Calculations on an N vacancy near the interface of SiO2 on the polar faces of Al0.25Ga0.75N (5.9 Å into the Al0.25Ga0.75N from interface 2, the N face, (000-1), of Al0.25Ga0.75N against SiO2, at a site bonded to 2 Al + 2 Ga) with DFT-r2SCAN (remark: one site in one model; shallow levels aren't counted) yield a stable charge with the Fermi level at the VBM of Al0.25Ga0.75N of 3 e and a stable charge with the Fermi level at the CBM of Al0.25Ga0.75N of 0.00 e.